Computed values

According to DFT-LDA, the (11-20) facet of Al6 Ni1 Ru1 (No. 187) (slab thickness = 4.2 Å) has a mean nearest-neighbor separation of 2.431 Å, a slab thickness d between the centres of the outermost atoms of 2.731 Å and a shortest interatomic distance of 2.371 Å. At the rev-vdW-DF2 level, a 2D slab of As1 Cl1 Fe2 (No. 99) (number of layers: 3) shows a mean nearest-neighbor separation of 2.425 Å, an out-of-plane distance between the outermost atoms of 15.51 Å and an average interlayer distance d of 6.033 Å. According to DFT (PBE), a 2D slab of Fe4 S3 Se1 has a ΔHf of -0.46 eV/atom. At the DFT-LDA level, a (001) slab of Co1 Pd1 (roughly 9 Å in thickness, corresponding to a {311} face of the cubic parent) shows a mean density of states in a window of roughly ±0.2 eV centred on EF of 1.351 states/eV per atom, a spin polarisation of the electronic states near the Fermi level of -77.83 % and a maximum atom-resolved spin moment of 1.902 μB. According to PBE+D3(BJ), Al2 S1 Se1 (No. 160) has a computed max. energy gap near EF of 1.254 eV and a computed energy of the lowest unoccupied state relative to the highest occupied state of 1.254 eV. At the PET-MAD-S 1.6 (machine-learned potential) level, the (1 0 0) facet of Ti1 Zr1 (No. 59) (slab thickness = 9.2 Å) shows a surface energy per unit area of 1.85 J/m^2. At the PET-MAD-S 1.6+D3(BJ) (machine-learned potential) level, Mo2 S1 Se3 (No. 10) shows a ΔHf of -0.83 eV/atom. According to DFT (PBE), O8 Sc1 Si2 Ta1 (No. 119) has a mean high-frequency relative permittivity of 4.371.